Calculated properties

Hf5Se (space group C2/m) (on the lattice of Hf5Te) was studied in r2SCAN meta-GGA, where its lowest ω_opt(Γ) (< 0 if imaginary) equals 49.96 cm^-1.
Mg3Sb2O8 (space group R-3m) was studied in r²SCAN+rVV10, where its cell volume per atom equals 12 Å³/atom.
Within r2SCAN meta-GGA, Ba2SrBi2 (space group P-3m1) is found to have a cell volume per atom of 45 Å³/atom.
Within DFT (PBEsol), ZrWSn2Se8 (space group C2/m) is found to have a cell volume per atom of 25 Å³/atom.
Within HSE06 hybrid DFT, Pt4Cd (space group R-3m) is found to have a D(E) averaged from about 0.2 eV below to about 0.2 eV above EF of 0.828 states/eV per atom.
Hg4CdSeTe4 (space group R3m) was studied in PET-OMAD-S (machine-learned potential), where its arithmetic mean of the Voigt and Reuss shear moduli equals 11.90 GPa, its modulus of elasticity (Hill average) equals 32.62 GPa, its c11 equals 62.73 GPa, its c12 equals 33.93 GPa, its c13 equals 29.35 GPa and its c33 equals 67.32 GPa.
AgCuAl2 (space group I4/mmm) (with the lattice vectors of AgCuZn2) was studied in HSE06 hybrid DFT, where its D(E) averaged from about 0.2 eV below to about 0.2 eV above EF equals 0.308 states/eV per atom and its average Fermi velocity equals 9.296 10⁵ m/s.
WNbAl10 (space group P312) was studied in r2SCAN meta-GGA, where its resistivity ρ at 300 K equals 20 μΩ cm.
Within r2SCAN meta-GGA, Ag2HgGeTe4 (space group I-42m) is found to have a highest Γ-point phonon frequency of the simulation cell of 217.8 cm^-1.
Within PET-OMat-S (machine-learned potential), TaCr2Mn (space group F-43m) (ε_biax = +2.4% in the (111) plane) (remark: without LO-TO splitting) is found to have a maximum zone-center phonon frequency (no LO-TO splitting) of 273 cm^-1.
Within LDA+U, Ba2FeO2F2 (space group I4/mmm) is found to have a total magnetic moment per atom of 0.6 Bohr magnetons per atom.
Within SevenNet-0 (machine-learned potential), CsRb3K2As2 (space group P3m1) (uniaxial strain ε = -1% along [0001]) is found to have a total energy per atom referenced to zero strain of 0.186 meV atom⁻¹ and an axial stress under uniaxial loading (tensile positive) of -0.140 GPa.
Within DFT-LDA, Zr3Cu4Ge2 (space group P-62m) is found to have a cell volume per atom of 15 Å³/atom.
tricobalt nitride (space group P-6m2) was studied in WC, where its total magnetic moment per atom equals 0.9 Bohr magnetons per atom.
TaNb2WO6 (space group R3) was studied in r²SCAN+D3(BJ)-ATM, where its formation enthalpy equals -2.2 eV per atom.
Within r2SCAN meta-GGA, Co3Si (space group P6_3/mmc) (uniaxial strain ε = -1.2% along [0001]) is found to have a lowest ω_opt(Γ) (< 0 if imaginary) of 42.47 cm^-1.
Within vdW-DF, ZrTi3N2 (space group Amm2) is found to have a formation enthalpy of -1.4 eV per atom.
Ta5V (space group Cmmm) was studied in r2SCAN meta-GGA, where its D(E) averaged from about 0.2 eV below to about 0.2 eV above EF equals 1.374 states/eV per atom.
MnZnP2O7 (space group C2) was studied in HISS, where its harmonic mean of the directional hole effective masses equals 1.426 m_0 and its maximum site-projected spin moment equals 4.449 Bohr magnetons.
Mg4SSe2Te (space group P-4m2) (uniaxial strain ε = +0.8% along [110]) was studied in DFT (PBEsol) (remark: without LO-TO splitting), where its maximum zone-center phonon frequency (no LO-TO splitting) equals 331 cm^-1.
Within r2SCAN meta-GGA, CsLiZnF6 (space group P312) (strained +4.5% in shear between [11-20] and [1-100]) is found to have a D(E) averaged from about 0.2 eV below to about 0.2 eV above EF of 1.108 states/eV per atom, a total energy per atom referenced to zero strain of 0.751 meV atom⁻¹ and a shear stress of 0.353 GPa.
Nb2Co3NiSi4 (space group C222) was studied in rMS-RPBEl, where its cell volume per atom equals 13 Å³/atom.
Zr4AgGa (space group I422) (uniaxial strain ε = -0.8% along [100]) was studied in HISS, where its theoretical band gap Eg equals 0.0 eV.
Within HSE06+D3(BJ), Y2S2Se (space group R-3m) is found to have a highest Γ-point phonon frequency of the simulation cell of 311.4 cm^-1.